Computed values

According to HSE06, La2Co2ZnCd in P-3m1 (on the lattice of La2Pd2ZnCd) has a magnetic moment of 0.6 μB per atom.
At the HSE06 level, tetragonal HfPdFeGa in I-4m2, tetragonal (under +1.2% shear between [001] and [110]) shows a magnetic moment of 0.0 μB per atom.
According to vdW-DF-C09, tetragonal Pt<sub>5</sub>CoAl<sub>4</sub> in P4/mmm, tetragonal has a magnetic moment of 0.2 μB per atom.
At the HSE06 level, tetragonal Sc<sub>2</sub>MnAgC in P4/mmm, tetragonal (remark: not the ground state) shows a magnetic moment of 0.6 μB per atom.
At the GGA-PBEsol level, rhombohedral MnTeS<sub>2</sub> in R-3m, rhombohedral (-2% isotropic strain within the (0001) plane) shows a magnetic moment of 0.5 μB per atom.
At the r²SCAN+rVV10 level, tetragonal Ta<sub>2</sub>MnPd<sub>9</sub> in I4/mmm, tetragonal (-2.4% strain applied along the [100] axis) (remark: not the ground state) shows a magnetic moment of 0.4 μB per atom.
At the GGA-PBEsol level, orthorhombic RuCo<sub>2</sub>GeSi<sub>2</sub> in Amm2, orthorhombic (+1% strain applied along the [001] axis) shows a magnetic moment of 0.2 μB per atom.
According to GGA-PBEsol, orthorhombic ScFeC<sub>2</sub> in Amm2, orthorhombic (-0.8% isotropic strain within the (001) plane) has a magnetic moment of 0.2 μB per atom.